We ran r2SCAN on Na2CdPb (#216) and found that its mean density of states in a window of roughly ±0.4 eV centred on EF is 0.143 states/eV per atom.
We ran LAK on rutile VO2 and found that its mean density of states in a window of roughly ±0.4 eV centred on EF is 0.436 states/eV per atom, its spin polarisation in the vicinity of the Fermi level is 99.87 % and its largest on-site spin moment is 1.140 Bohr magnetons.
We ran PBEsol on Cd substituting for Ga in Zr3Ga2 (P4/mbm) (1 in 12) and found that its mean density of states in a window of roughly ±0.4 eV centred on EF is 1.086 states/eV per atom.
We ran LDA on Ta5NbN6 (#8) (remark: doubtful) and found that its mean density of states in a window of roughly ±0.4 eV centred on EF is 0.116 states/eV per atom.
We ran PBEsol on a S-for-Se substitution (next to 6 W) in TiWBSe (#187) (substitution level 1/8) and found that its mean density of states in a window of roughly ±0.4 eV centred on EF is 0.398 states/eV per atom.
When a P-for-Ge substitution in zincblende Sn0.5Ge0.5 (25% P substitution) is calculated with r2SCAN (remark: doubtful), the mean density of states in a window of roughly ±0.4 eV centred on EF is 0.278 states/eV per atom.
When TaMoS3Se (#156) is calculated with r2SCAN+rVV10, the mean density of states in a window of roughly ±0.4 eV centred on EF is 0.337 states/eV per atom.
We ran PBE on L12 AuCu3 (#221) and found that its mean density of states in a window of roughly ±0.4 eV centred on EF is 0.298 states/eV per atom.
When InGa2P2Sb (P3m1) is calculated with PBEsol (remark: doubtful), the mean density of states in a window of roughly ±0.4 eV centred on EF is 0.150 states/eV per atom.
We ran AM05 on a S-for-N substitution in Zr2CN (#123) (substitution level 1/8) and found that its mean density of states in a window of roughly ±0.4 eV centred on EF is 0.257 states/eV per atom.
When a W-for-Ti substitution in L10 TiAl (substitution level 1/16) is calculated with optB88-vdW, the mean density of states in a window of roughly ±0.4 eV centred on EF is 0.803 states/eV per atom.
When an As-for-Se substitution (site 1 of 3) in SnPtSSe3 (#156) (substitution level 1/12) is calculated with PBE+D3(BJ), the mean density of states in a window of roughly ±0.4 eV centred on EF is 0.254 states/eV per atom.